## nitrogen substituting for oxygen in amorphous InGaZnO₄ with a low density of 5.53 g/cm³, at an O site originally bonded to Zn at 2.07 Å, In at 2.09 Å, In at 2.15 Å, Zn at 2.17 Å
HSE06 (relaxed in HSE06) results
remark: a learned potential made the glass; not checked against measurements, and a related check on crystals missed; one site in one model
reaction energy ΔE for V_O (charge 0) + ½N₂ → filled site (charge -1) with EF at the conduction band minimum (negative if favourable): 0.78 eV
reaction energy ΔE for V_O (charge +2) + ½N₂ → filled site (charge -1) with EF at the conduction band minimum (negative if favourable): 0.42 eV